uncovered (111) face of rhodium, band of the rock of CH3 bonded to Al (mixed with the Al-C stretch of CH3 bonded to Al; 2 modes per cell) at the reacting site after the step AlMe3 → AlMe2* + Me*, 1.0 nm² cell / rev-vdW-DF2 (remark: not checked against measurements; the product may have lower forms) / infrared intensity (per cell, field normal to the surface): 6.7 km/mol
reduced-density amorphous InGaZnO4 (ρ = 5.24 g cm⁻³), O atom (neighbours Ga at 1.80 Å (which has 4 O), Zn at 1.96 Å (2 O), In at 2.07 Å (6 O); 2.76 Å from the defect) at an O vacancy with one H 2.4 Å away (charge -1; as H on metal; the missing O was bonded to 1 Ga and 2 Zn; the metals nearest to the vacant site are Zn at 1.5 Å, Ga at 1.6 Å, Zn at 1.6 Å, Zn at 3.5 Å and Ga at 3.6 Å) / r²SCAN (remark: not checked against measurements; a learned potential made the glass; metals trap two of the electrons, and in HSE06 such forms are almost never as stable as charge +1; without the cell's charged background, about 0.2 eV higher per unit of positive charge; with the core hole its sign may differ) / initial-state O 1s binding-energy shift (relative to its element's mean in the defect-free film): -0.55 eV / initial-state O 1s binding-energy shift (relative to the same atom without the defect): -0.38 eV
a-In–Ga–Zn–O with cation ratio In:Ga:Zn = 2:3:1, O atom (bonded to 1 In, 1 Ga and 1 Zn; 3.14 Å from the defect) at an O vacancy with one H 2.6 Å away (charge -1; as H on metal; the missing O was bonded to 3 In; the metals nearest to the vacant site are In at 1.5 Å, In at 2.0 Å, In at 2.3 Å, Ga at 3.1 Å and Zn at 3.2 Å) / r²SCAN (remark: not checked against measurements; a learned potential made the glass; metals trap two of the electrons, and in HSE06 such forms are almost never as stable as charge +1; without the cell's charged background, about 0.2 eV higher per unit of positive charge; with the core hole its sign may differ) / initial-state O 1s binding-energy shift (relative to its element's mean in the defect-free film): -0.49 eV / initial-state O 1s binding-energy shift (relative to the same atom without the defect): -0.35 eV
amorphous indium zinc oxide with an atomic In:Zn ratio of 2:1, O atom (bonded to 2 In and 2 Zn; 3.81 Å from the defect) at an O vacancy holding two H (charge +2; as one H on metal and a hydroxyl; the missing O was bonded to 4 In; nearest metals In at 2.1 Å, In at 2.3 Å, In at 2.3 Å, In at 2.7 Å and Zn at 3.7 Å) / HSE06 on r²SCAN geometries (remark: such values missed their lab check; a learned potential made the glass; the sign means little, as η is near 1) / quadrupole coupling C_Q of ¹⁷O: 2.53 MHz
a Ge dangling bond (backed by two Si and one Ge) near the interface of SiO2 on relaxed Si0.5Ge0.5(001), 0.5 Å into the Si0.5Ge0.5 from interface 2, total charge 0, reaction: Ge-H + H2O → Ge-OH + H2 / RPBE (remark: one path at one site in one model; not checked against measurements) / forward barrier: 2.09 eV
polar orthorhombic (Pca21) Hf0.5Zr0.5O2 with N on 3.12% of the anion sites and compensating vacancies on 1.56% of the O sites, clamped to the polar phase's (001) plane at -2% biaxial strain, in its own lowest orientation, one quasi-random Hf16Zr16O61N2 cell / r²SCAN+rVV10 / mean Bader charge of Hf: 2.72 e / mean Bader charge of Zr: 2.67 e / mean Bader charge of O: -1.36 e / mean Bader charge of N: -1.71 e
TS3 of aqueous Ta-O bond cleavage in TaO(OH)2-OTaO(OH)2 (a Ta2O5 cluster model) by H2O2 with its O-O bond intact, 3 further explicit waters, etchant at 1 mol/L, a path on which the metal first binds the new group; at this point: 2 H transfers / B3LYP-D4/C-PCM / Ta-O distance (bond to the leaving group): 1.998 Å / magnitude of the imaginary frequency: 354 cm-1
Ga–O bond cleavage in GaF2(H2O)-OGa(OH)2(H2O) (a cluster model of Ga2O3) by F⁻ in aqueous solution, 3 further explicit waters, etchant at 1 mol/L, a path on which the metal first binds the new group / ωB97M-V/C-PCM//B3LYP-D4 (remark: this method missed its lab check; includes the metal's uptake of water; the metal may hold too few waters; forms with a further bridge, which can be much lower, were left out) / Gibbs energy of the reactant complex relative to the separated reactants (25 °C): -49.3 kJ/mol / Gibbs energy of the intermediate relative to the separated reactants (with the bond whole and a new group other than water on the metal, 25 °C): -61.3 kJ/mol / Gibbs energy of the product complex relative to the separated reactants (25 °C): -55.7 kJ/mol
glassy Ga2O3, O atom (of a hydroxyl; neighbours Ga at 1.83 Å (which has 4 O), Ga at 1.94 Å (4 O); H at 1.006 Å; 1.01 Å from the defect) at interstitial H (charge +1; as a hydroxyl; nearest metals Ga at 2.3 Å, Ga at 2.4 Å, Ga at 2.4 Å, Ga at 2.5 Å and Ga at 2.9 Å), 1 eV broadening, energy scale calibrated to ZnO's measured peak / r²SCAN with half a core hole (remark: such values missed their lab check; a learned potential made the glass) / onset of the O K-edge absorption (where the cross-section reaches 0.25 Mb): 534.28 eV / centroid of the O K-edge absorption (over 528 to 548 eV): 540.90 eV / peak energy of the O K-edge absorption (the only peak): 540.7 eV
single Ga atom adsorbed on Cu(111) / transition-state theory on PBEsol with r²SCAN+rVV10's prefactor (remark: the same calculation in r2SCAN+rVV10 missed its lab check on barriers; only a scale, as the barrier is under 3 kT) / rate per path of hopping in the easiest direction (25 °C): 1.8e+11 s⁻¹ / rate per path of hopping in the easiest direction (100 °C): 2.7e+11 s⁻¹ / rate per path of hopping in the easiest direction (250 °C): 4.4e+11 s⁻¹ / rate per path of hopping in the easiest direction (400 °C): 5.7e+11 s⁻¹
reaction Pt(CH3)2(Cp)* → Pt(CH3)2* + (Cp)* on Pt(111) / harmonic transition-state theory on rev-vdW-DF2 (remark: this method missed its lab check on barriers) / log10 of the backward rate constant in s⁻¹ (300 °C, per site at unit coverages): 5.5
a-In–Ga–Zn–O with cation ratio In:Ga:Zn = 3:1:1, Zn atom (bonded to 4 O; to 3 O without the defect; 3.83 Å from the defect) at an O vacancy (charge +2; the missing O was bonded to 2 In and 2 Zn; nearest metals Zn at 2.1 Å, In at 2.2 Å, In at 2.4 Å, Zn at 3.1 Å and In at 3.8 Å) / r²SCAN (remark: such values missed their lab check; a learned potential made the glass) / quadrupole coupling C_Q of ⁶⁷Zn: 34.6 MHz / field-gradient asymmetry η: 0.41
Si dangling bond back-bonded to two Si and one O near the SiO2/Si(001) interface, 1.2 Å into the Si from interface 1, total charge +1, reaction: Si-H + H on an anion → bare Si + H2 / r²SCAN + harmonic transition-state theory (remark: one path at one site in one model; only H's modes are counted; no tunnelling; the same calculation in HSE06 missed its lab check) / kinetic isotope effect on the reverse rate, hydrogen over deuterium (at 125 °C): 2.1 / kinetic isotope effect on the reverse rate, hydrogen over deuterium (at 400 °C): 2.0
amorphous In-Ga-Zn oxide (In:Ga:Zn = 3:1:2), Zn atom (bonded to 5 O; 3.06 Å from the defect) at an O vacancy holding two H (charge 0; as two H on metals; the missing O was bonded to 2 In, 1 Ga and 1 Zn; nearest metals In at 2.0 Å, In at 2.2 Å, Ga at 2.3 Å, Zn at 2.8 Å and Ga at 3.3 Å) / LAK on r²SCAN geometries (remark: such values missed their lab check; a learned potential made the glass; includes a lasting rearrangement of the glass) / quadrupole coupling C_Q of ⁶⁷Zn: 12.8 MHz
gaseous Y(vinyl)Cl2, name: dichloro(vinyl)yttrium / binary-encounter-Bethe (BEB) theory on G0W0 levels//ωB97X-D3(BJ) (remark: not checked against measurements) / total electron-impact ionization cross section at 12 eV: 0.559 Å² / total electron-impact ionization cross section at 15 eV: 3.19 Å² / total electron-impact ionization cross section at 20 eV: 7.15 Å² / total electron-impact ionization cross section at 30 eV: 12.2 Å² / total electron-impact ionization cross section at 50 eV: 16.0 Å² / total electron-impact ionization cross section at 70 eV: 16.6 Å²
Ru at the coherent interface of Rh(111) with Ru(0001), substituting for Rh 1.1 Å from the interface plane, one solute atom per 0.75 nm², matched at 1:1 surface cells, rotated by 0°, Ru strained by -0.6% and -0.6% / r²SCAN (remark: not checked against measurements; an idealized interface, with no sites tried inside the Ru) / segregation energy from a substitutional site in bulk Rh (negative if bound): 0.01 eV